Relaxed structures from a DFT study of the aqueous equilibrium [Sn(C2HO4)(H2O)3]⁺ ⇌ [Sn(C2O4)(H2O)2] + H2O + H⁺; ligand, in any protonation state: oxalate

They can include metastable forms and fragments. Learned potentials proposed many of the starting structures.

A dissolved species (2 C, 5 H, 6 O and 1 Sn atoms, charge +1, singlet), relaxed in B3LYP-D4 in a continuum of water:
14
pbc="F F F"
Sn -0.979 0.442 1.435
O -1.138 -1.644 -0.047
C -0.917 -1.354 -1.213
O -0.942 -2.237 -2.174
C -0.59 0.106 -1.637
O -0.563 0.95 -0.678
O -0.39 0.32 -2.828
O 0.37 2.393 1.614
O 1.148 -0.505 1.429
H 0.699 2.591 2.508
H 1.161 -1.479 1.437
H 1.147 2.431 1.029
H 1.734 -0.22 2.153
H -0.738 -1.794 -3.027

A dissolved species (2 C, 9 H, 8 O and 1 Sn atoms, charge +1, singlet), relaxed in B3LYP-D4 in a continuum of water:
20
pbc="F F F"
Sn -0.784 0.481 0.577
O -0.981 -1.516 -1.167
C -0.878 -1.121 -2.316
O -0.995 -1.92 -3.349
C -0.604 0.373 -2.661
O -0.491 1.149 -1.668
O -0.527 0.651 -3.863
O 0.369 0.874 2.97
O -0.175 -1.966 1.664
O 0.468 2.605 0.571
O 1.408 -0.195 0.233
H 0.424 3.08 1.418
H 1.151 0.308 3.074
H 2.082 0.457 0.494
H -0.661 -2.682 1.225
H 0.162 3.234 -0.103
H 1.555 -0.985 0.787
H -0.413 -2.036 2.603
H -0.231 0.594 3.679
H -0.88 -1.385 -4.166

A dissolved species (2 C, 7 H, 7 O and 1 Sn atoms, charge +1, singlet), relaxed in B3LYP-D4 in a continuum of water:
17
pbc="F F F"
Sn 0.575 -0.677 -1.354
O -0.472 0.106 0.657
C -0.221 1.267 0.967
O -0.714 1.817 2.036
C 0.712 2.146 0.087
O 1.156 1.552 -0.941
O 0.917 3.299 0.47
O 2.161 -1.124 0.503
O -0.824 -2.505 -0.355
O -1.617 0.279 -1.992
H -0.446 -3.388 -0.506
H 1.75 -1.193 1.381
H -2.29 0.244 -1.291
H 2.661 -1.95 0.387
H -0.942 -2.439 0.607
H -0.39 2.744 2.098
H -2.016 -0.176 -2.753

A dissolved species (2 C, 3 H, 5 O and 1 Sn atoms, charge +1, singlet), relaxed in B3LYP-D4 in a continuum of water:
11
pbc="F F F"
Sn -2.053 0.841 -0.383
O -1.075 -1.105 -0.07
C -0.007 -1.18 0.635
O 0.655 -2.171 0.906
C 0.465 0.191 1.197
O -0.168 1.218 0.947
O 1.533 0.203 1.926
O -0.503 1.069 -2.05
H -0.835 1.328 -2.929
H 0.097 0.313 -2.19
H 1.891 -0.709 2.01

A dissolved species with 12 outer waters (2 C, 33 H, 20 O and 1 Sn atoms, charge +1, singlet), relaxed in B3LYP-D4 in a continuum of water:
56
pbc="F F F"
Sn -1.512 -1.04 -1.197
O -0.757 -2.538 -3.341
C -0.047 -1.918 -4.12
O 0.394 -2.463 -5.217
C 0.333 -0.434 -3.794
O -0.096 0.003 -2.688
O 1.006 0.217 -4.611
O -1.992 -1.574 1.403
O -0.406 -3.891 1.119
O -0.756 0.85 -0.017
O 0.408 -2.018 -0.551
H -0.235 0.636 0.774
H -1.281 -1.15 1.944
H 1.048 -1.431 -0.057
H 0.208 -3.922 1.895
H -0.232 1.549 -0.527
H 0.2 -2.784 0.07
H -1.139 -3.304 1.393
H -2.813 -1.048 1.561
H 0.992 -1.894 -5.82
O 0.435 2.21 3.062
H -0.389 2.637 2.782
H 0.241 1.241 3.043
O 2.114 -0.581 0.917
H 3.005 -0.951 1.004
H 2.222 0.409 0.852
O -1.701 4.45 -0.662
H -1.56 5.247 -0.129
H -2.185 3.831 -0.071
O 0.11 -0.507 2.813
H 0.22 -1.027 3.64
H 0.907 -0.689 2.264
O 2.225 2.113 0.929
H 1.704 2.449 0.166
H 1.622 2.238 1.7
O 1.365 -3.966 3.221
H 2.224 -3.636 2.917
H 1.074 -3.322 3.905
O 1.272 2.839 -3.749
H 1.228 1.91 -4.08
H 2.197 3.105 -3.858
O 0.497 2.853 -1.129
H -0.213 3.53 -1.021
H 0.766 2.853 -2.083
O -2.831 2.402 0.964
H -2.083 1.832 0.666
H -2.577 2.703 1.851
O 1.88 -1.092 -6.836
H 1.862 -0.33 -6.222
H 2.801 -1.396 -6.849
O -4.233 0.02 1.575
H -4.67 0.102 2.436
H -3.854 0.91 1.394
O 0.406 -2.093 5.07
H 1.003 -1.788 5.772
H -0.409 -2.355 5.527

A dissolved species with 12 outer waters (2 C, 31 H, 19 O and 1 Sn atoms, charge +1, singlet), relaxed in B3LYP-D4 in a continuum of water:
53
pbc="F F F"
Sn 0.837 0.49 -1.51
O -0.228 0.955 0.511
C -0.026 2.041 1.074
O -0.536 2.276 2.228
C 0.843 3.108 0.341
O 1.314 2.698 -0.76
O 0.99 4.22 0.858
O 2.225 -0.477 0.325
O -0.343 -1.61 -0.906
O -1.333 1.311 -2.174
H -1.304 -1.683 -1.138
H 1.621 -1.012 0.905
H -2.007 1.173 -1.46
H 2.822 -1.134 -0.124
H -0.246 -1.783 0.067
H -0.379 3.208 2.727
H -1.629 0.726 -2.918
O 2.955 1.621 1.997
H 2.96 1.248 2.891
H 2.756 0.857 1.412
O -2.926 -1.684 -1.733
H -3.399 -2.525 -1.817
H -2.738 -1.37 -2.652
O 1.315 -3.068 -2.484
H 1.13 -4.019 -2.496
H 0.656 -2.672 -1.859
O -0.444 6.374 1.863
H 0.006 5.731 1.277
H -1.308 6.532 1.452
O 0.37 -1.675 -4.693
H 0.355 -2.256 -5.468
H 0.728 -2.23 -3.959
O 0.34 -1.88 1.674
H 0.56 -2.754 2.075
H -0.131 -1.352 2.364
O 3.618 -2.267 -1.155
H 2.853 -2.648 -1.651
H 4.018 -3.016 -0.689
O 0.994 -4.321 2.77
H 1.945 -4.502 2.712
H 0.577 -5.07 2.314
O -0.922 -0.297 3.548
H -0.894 0.606 3.179
H -1.867 -0.498 3.636
O -2.01 -0.56 -4.036
H -2.512 -0.369 -4.843
H -1.164 -0.994 -4.328
O -0.333 4.321 3.613
H -1.067 4.276 4.246
H -0.473 5.152 3.084
O -3.074 0.596 -0.158
H -3.163 -0.281 -0.594
H -2.332 0.486 0.461
